Simulation summary

dissociation step *CH₂CNCH₂ → *CH₂N + *CH₂C on the Al-terminated (001) facet of theta-phase CuAl₂
functional: harmonic transition-state theory on rev-vdW-DF2
remark: this method missed its lab check on barriers; the surface itself rearranges; the barrier may be too low, as DFT didn't follow the whole path
log10 of the rate constant of the forward reaction in s⁻¹ at 200 °C: 1.5
log10 of the rate constant of the forward reaction in s⁻¹ at 300 °C: 3.8
log10 of the rate constant of the forward reaction in s⁻¹ at 400 °C: 5.5

transition state of the gas-phase ligand exchange Ir(acac)(CO)2 + SiH2Cl2 → IrH(CO)2 + SiHCl2OC(CH3)(CHC(CH3)(O)), singlet path; acac: acetylacetonate
functional: ωB97X-D3(BJ)
magnitude of the imaginary vibrational frequency: 84 1/cm
r(Ir–Si) for the extra bond linking the two reactants: 2.83 Å
order of the additional iridium-silicon bond between the two reacting species from Mayer analysis: 0.17
overall charge on the first reactant's atoms by Hirshfeld (stockholder) partitioning: 0.15 e

bare ruthenium(0001), reaction Hf(NEtMe)4 → C12H31HfN4* + H* (by C-H scission; Hf(NEtMe)4 = tetrakis(ethylmethylamido)hafnium) at a full inhibitor layer of trimethoxy(propyl)silane (bound by Si(nPr)(OMe)3 → SiC6H15O3* + ½ H2; 1.9 per nm²), supercell area 1.57 nm², p_gas = 10 Pa
functional: transition-state theory on rev-vdW-DF2//r2SCAN+rVV10
remark: not checked against measurements; an unconfirmed saddle; the inhibitors move aside, over an unknown barrier; with estimated vibrations
E_a(from adsorbed state, 250 °C) in the Arrhenius rate law: 1.05 eV
log10 k_fwd (k_fwd in s⁻¹, adsorbed reactant) at 250 °C: -0.4
log10 k_r (reverse reaction, k_r in s⁻¹) at 250 °C: 6.2
log10 of the probability of reaction per gas-surface collision at 250 °C: -14.6

NiO(s) [Fm-3m], etch reaction NiO(s) + 2 H(Me2amd)(g) → Ni(Me2amd)2(g) + H2O(g) (Me2amd = N,N'-dimethylacetamidinate)
functional: ωB97M-V//r2SCAN+rVV10
remark: only r2SCAN+rVV10 has a lab check's verdict
overall reaction energy per removed atom: 1.61 eV

amorphous InGaZnO₄, O atom (bonded to 1 In, 2 Ga and 1 Zn; 3.13 Å from the defect) at an O vacancy (charge 0; the missing O was bonded to 3 In and 1 Ga; nearest metals In at 1.8 Å, In at 2.0 Å, In at 2.2 Å, Ga at 2.4 Å and Ga at 3.3 Å)
functional: r²SCAN
remark: not checked against measurements; a learned potential made the glass; with the core hole its sign may differ
initial-state O 1s core-level shift (CLS) from the mean O binding energy in the defect-free film: 0.64 eV
O 1s binding energy shift in the initial-state approximation, relative to the same atom without the defect: 0.16 eV

SiHI₃ on Si-terminated Mo₃Si(110)
functional: rev-vdW-DF2
remark: this method missed its lab check
adsorption energy ΔE_ads (exothermic negative): -2.30 eV
formation energy relative to HI(g), SiH₄(g) and H₂(g): -4.31 eV

tungstenite (tungsten disulfide) [P6₃/mmc], Agᵢ
functional: HSE
minimum Ag–S interatomic distance in charge state +1: 2.54 Å
minimum Ag–S interatomic distance in charge state 0: 2.53 Å

a-TiO₂, reaction Ti-O + HF → Ti-F + H-O of one molecule with one Ti-O bond, at the bond with the most stable TS found
functional: PBE0-D3(BJ) on r2SCAN+rVV10 geometries
remark: barely checked against measurements; a learned potential made the glass; probably about 0.2 eV too low, to judge by coupled cluster on molecules; the search is unsure in glasses with a metal; the molecule may have easier ways to react; the attacked bond doesn't fully break; includes the molecule's move from another atom, where it may react more easily
barrier to reaction from the molecule's energetically most favourable state beside the bond: 0.17 eV

pristine α-Al₂O₃(0001), surface O atom (bonded to 5 Al; 2.1 Å below the adsorbate-free surface's top heavy atom) beside reacted trisilylamine (split into H8NSi3 (on Al and O) and H (on Al)), adsorption density 0.73 nm⁻²
functional: HSE06 ΔSCF on r2SCAN+rVV10 geometries
remark: its lab check passed, but had no case like this; other products may be lower
O 1s core-electron binding energy (CEBE) from the adsorbate-free substrate's vacuum level on a scale anchored to one measured line: 535.75 eV
O 1s core-level shift with respect to the substrate line: 0.51 eV

gaseous MoFCl, name: chlorofluoromolybdenum
functional: r2SCAN-D4//ωB97X-D3(BJ)
remark: not checked against measurements
adiabatic ionisation potential (AIP): 8.64 eV
EA_vert: 1.19 eV
adiabatic electron affinity (AEA): 1.87 eV
first VDE of the corresponding monoanion: 2.40 eV

ZrO₂ (polar orthorhombic Pca2₁) doped with Nd on 6.25% of the cation sublattice and charge-balanced by vacancies on 1.56% of O sites, fully relaxed, single Zr₃₀Nd₂O₆₃ SQS
functional: HSE
remark: not checked against measurements; 4f levels left out
theoretical band-gap energy (counting any defect levels): 4.89 eV

H₂S on hydroxylated monoclinic HfO₂(-111) with 2.3 terminal and 2.3 bridging OH per nm², non-dissociative adsorption, θ = 0.76 nm⁻²
functional: RPA+rSE@PBEsol//r2SCAN+rVV10
remark: not checked against measurements
adsorbate binding energy E_b (more negative = stronger binding): -0.92 eV

electron-attachment-induced fragmentation of gaseous As(OH) into OH⁻ and a neutral arsenic atom
functional: r2SCAN-D4//ωB97X-D3(BJ)
remark: not checked against measurements
thermochemical onset at 0 K: 1.63 eV

the reaction cyclo[C(CH2)CHCHCHCH]* → cyclo[C(CH)CHCHCHCH]* + H* on Ir(111)
functional: harmonic transition-state theory on optB88-vdW//rev-vdW-DF2
remark: the same calculation in rev-vdW-DF2 missed its lab check on barriers
log10 of the rate constant of the forward reaction in s⁻¹ at 200 °C: 1.4
log10 of the rate constant of the forward reaction in s⁻¹ at 300 °C: 3.4
log10 of the rate constant of the forward reaction in s⁻¹ at 400 °C: 4.9
lg(k_rev/s⁻¹) at 300 °C, site-normalised, unit coverages: 8.4
log10 of the fraction of gas-phase collisions with the surface that lead to reaction at 300 °C: 0.0

NH₂/H-terminated AlN(10-10) (one NH₂ on each surface Al, one H on each surface N), band of the scissor of NH2 bonded to Al (2 modes per cell) at the reacting site before the step N-H* + SiMe3(NMe2) → N-SiMe3* + HNMe2, slab model with a cell area of 0.9 nm²
functional: r2SCAN+rVV10
remark: not checked against measurements
IR intensity per cell with the field normal to the surface: 36 km/mol

α-quartz silica, As_Si–F_O pair, charge state -2
functional: r²SCAN
remark: such values missed their lab check; the frozen core may make Si's shifts 10 to 20% too large
ΔE_B(Si 2p) w.r.t. perfect bulk (initial-state approx., 1 atom, 2.7 Å from defect center): -1.80 eV
ΔE_B(Si 2p) w.r.t. perfect bulk (initial-state approx., 1 atom, 3.2 Å from defect center): -2.02 eV
ΔE_B(Si 2p) w.r.t. perfect bulk (initial-state approx., 1 atom, 4.1 Å from defect center): -1.66 eV

isolated neutral Ne–Cl atom pair, lowest-energy electronic solution found, vs. two non-interacting atoms
functional: scalar-relativistic LDA
remark: not checked against measurements
pair potential V(r) at r = 1.5 Å: 5.394 eV
pair potential V(r) at r = 1.6 Å: 3.571 eV
pair potential V(r) at r = 1.8 Å: 1.438 eV
pair potential V(r) at r = 2 Å: 0.494 eV
pair potential V(r) at r = 2.2 Å: 0.115 eV
pair potential V(r) at r = 2.4 Å: -0.019 eV

V_OH defect (one H inside an O vacancy) in a-In-Ga-Zn-O with In:Ga:Zn = 2:1:3, q = +1, d(H–In) = 1.95 Å, 1.98 Å, d_min(H···O) = 2.59 Å
functional: r²SCAN
remark: a learned potential made the glass; this method's wavenumbers just missed their lab check
ω_max of H (harmonic): 1400 1/cm
H Bader charge: -0.49 e

Cl_Ta in TaSi₂(10-12) (Si-terminated, site depth 0.8 Å), optimized geometry has Cl off its nominal site
functional: BEEF-vdW on rescaled rev-vdW-DF2 geometries
remark: the same calculation in rev-vdW-DF2 missed its lab check on pure metals; metastable, as the impurity lies over 1 eV lower away from the site
E_f(Cl_Ta) vs. HCl(g) − 0.5 H₂(g) and solid Ta: 1.96 eV
E_seg (vs. equivalent site 4.2 Å deep, negative when this site is preferred): -3.96 eV

amorphous In-Ga-Zn oxide (In:Ga:Zn = 3:1:2), O vacancy (charge +1; the missing O was bonded to 3 In; nearest metals In at 2.0 Å, In at 2.0 Å, In at 2.2 Å, Ga at 3.5 Å and Zn at 3.7 Å)
functional: HSE
remark: not checked against measurements; a learned potential made the glass
energy of charge state q minus the mean energy of states q−1 and q+1 (q is never stable when positive): 0.73 eV

monoclinic (P21/c) ZrO₂ with Sc on 3.12% of cation sites and F on 1.56% of anion sites, fully relaxed, single Zr₃₁ScO₆₃F SQS
functional: r2SCAN+rVV10
lattice parameter β of the monoclinic cell: 99.2 degrees
cell volume normalised by the number of cation sites: 35.05 Å^3

HfO₂ (polar orthorhombic Pca2₁) doped with Sr on 3.12% of the cation sublattice and charge-balanced by vacancies on 1.56% of O sites, single-domain (111) epitaxial film at -2% in-plane biaxial strain, single Hf₃₁SrO₆₃ SQS, 1 ∥ long axis, 3 ∥ polarization defined relative to the fluorite phase
functional: r2SCAN+rVV10
remark: not checked against measurements
elastic constant C11: 435 GPa
elastic constant C22: 400 GPa
elastic constant C33: 386 GPa
elastic constant C23: 133 GPa
elastic constant C13: 137 GPa
elastic constant C12: 175 GPa

Si(100)-(2×1), with one OH and one H on each dimer, and every OH on the same side of the row, C atom (in C4H8O; bonded to 3 H and C) of reacted butanal (inserted into a surface Si-Si bond), coverage 0.85 per nm²
functional: r2SCAN ΔSCF on r2SCAN+rVV10 geometries
remark: other products may be lower
C 1s core-electron binding energy (CEBE) from the adsorbate-free substrate's vacuum level on a scale anchored to one measured line: 289.46 eV

Ni/Si-terminated NiSi(111) with adsorbed CH₃NH
functional: RPBE//rev-vdW-DF2
remark: the same calculation in rev-vdW-DF2 missed its lab check
formation energy relative to CH₄(g), NH₃(g) and H₂(g): 0.43 eV